{"compound": "Si: silicon with 1 O and 3 H added, in charge state −1, structure 8cc75f", "method": "PBEsol", "energy change from the start [eV]": -1.47}